S at the Σ27 (115)[1-10] symmetric tilt grain boundary in fcc Cu (substitutional solute on the Cu site, 1.0 atoms nm⁻²) was studied in r²SCAN (remark: may depend on the cell's size), where its minimum S-Cu distance equals 2.42 Å, its sulfur solute charge by Bader partitioning equals -0.75 e and its expansion normal to the boundary relative to the clean boundary equals 0.02 Å.